Formula  System  Functional  Remark  Result
water attack on Si(SiH₃)(OH)₂-H (a cluster analogue of silicon) with Si–H bond rupture in aqueous media  in neat water with 3 additional explicit waters, associative route  r2SCAN-D4/SMD//B3LYP-D4  this method missed its lab check; the change with temperature is unreliable  log10 of the reaction rate per bond in 1/s from the Eyring equation for pure water at 80 °C 0.4; log10 of the reaction rate per bond in 1/s from the Eyring equation for pure water at 160 °C 1.0
SiH₂I₂ on the bare InP(110) surface  molecular adsorbate, areal density 0.68 nm⁻²  r2SCAN+rVV10  at best metastable, as a reacted form is lower in r2SCAN+rVV10  surface distortion energy 0.04 eV; molecular deformation energy on adsorption 0.01 eV; interaction energy (E_int) of the distorted fragments, adsorbate and surface -0.99 eV; ΔEc,nl on adsorption (nonlocal dispersion term) -0.41 eV; zero-point vibrational energy difference upon adsorption 0.01 eV; highest adsorbate harmonic frequency 2275 cm-1
the gas-phase dissociative electron attachment e⁻ + SiCl2(OSiH3) → SiCl(OSiH3)⁻ + Cl  -  r2SCAN-D4//ωB97X-D3(BJ)  not checked against measurements  0 K thermochemical threshold energy 2.22 eV
AlClF₂ on Al/Ni-terminated NiAl(110)  -  detailed balance with unit sticking on RPBE//rev-vdW-DF2  the same calculation in rev-vdW-DF2 missed its lab check on binding energies  log10 of the thermal desorption rate constant k_des in s⁻¹ at 200 °C 5.7; log10 of the thermal desorption rate constant k_des in s⁻¹ at 300 °C 7.6; log10 of the thermal desorption rate constant k_des in s⁻¹ at 400 °C 9.0
reaction FeBr₂(CO)(g) → FeBr₂(g) + CO(g)  -  r2SCAN-D4//ωB97X-D3(BJ)  not checked against measurements  bond dissociation energy (BDE) at 0 K 0.81 eV
the reaction SiClCH3* → CH3* + SiCl* on Si-terminated PtSi(011) (axes b < a < c)  -  rev-vdW-DF2  this method missed its lab check  forward activation barrier from the adsorbed reactant 1.13 eV
unsupported (010) nanosheet comprising 8 cationic layers of orthorhombic Pca21-HfO₂  c as the polar axis, lateral cell dimensions optimized, areas of the unrelaxed slab, no adsorbates  r2SCAN+rVV10  not checked against measurements; the k-mesh can miss a band edge  E_vac − E_CBM(bulk) averaged over both faces 2.87 eV
amorphous Ga2O3  Ga atom (bonded to 4 O at 1.80 to 1.85 Å) (the higher in coupling of 2 such), defect-free, quenched sample 4  LAK on r2SCAN geometries  such values missed their lab check; a learned potential made the glass  ⁷¹Ga quadrupole coupling C_Q (eQV_zz/h) 9.8 MHz
reaction Al(N(CH3)2)2(EtCp)* → Al(N(CH3)2)(EtCp)* + N(CH3)2* on Al/Co-terminated CoAl(110)  -  harmonic transition-state theory on RPBE//rev-vdW-DF2  -  lg(k_fwd/s⁻¹) at 200 °C -0.4; lg(k_fwd/s⁻¹) at 300 °C 1.8; lg(k_fwd/s⁻¹) at 400 °C 3.4; log₁₀(k_−1/s⁻¹), reverse step, per site with θ = 1 for each reacting adsorbate, T = 300 °C -0.9; log10 of the probability of reaction per surface impingement from the gas at 300 °C -14.2
the hcp Ru(0001) / L12 Al3Zr(111) junction  listed from the bottom up, matched at 13:3 surface cells, strained by up to 1.3%, each crystal's close-packed rows turned from the last one's by 16°  r2SCAN + Landauer transport  this method missed its lab check on sharp joins of pure metals; an idealized interface  AR 1.74 fΩ m²; mean reflection coefficient for electrons arriving from the bottom Ru layer 77.7 %; R̄ for electrons incident from the upper Al₃Zr 51.8 %; Landauer–Büttiker conductance per unit area 0.3728 ×10¹⁵ S/m²
first intermediate in the aqueous cleavage of the Si-N bond of Si(OH)3-NHSiH3 (a cluster model of silicon nitride) by F⁻ with NH4⁺  3 further explicit waters, etchant at 1 mol/L, its parts already together, associative path; at this point: adduct  B3LYP-D4/C-PCM  -  silicon–nitrogen separation along the bond to the leaving group 1.738 Å; new Si–F bond length 1.778 Å; angle of the new bond relative to the bond to the leaving group 88 degrees
Ti/Ru(0001) (hcp Ru) at 7.9 Ti atoms/nm² after random deposition and annealing  mean value from 2 model surfaces, 101 Å² per periodic surface cell  PBEsol + Boltzmann transport  the same calculation in r2SCAN missed its lab check; the added atoms have clustered; the samples are probably one ordered structure  diffuse scattering fraction 1 - p (0 for specular scattering) 0.740; (ρ − ρ_bulk)·d per surface of a thick film 5.32 μΩ cm nm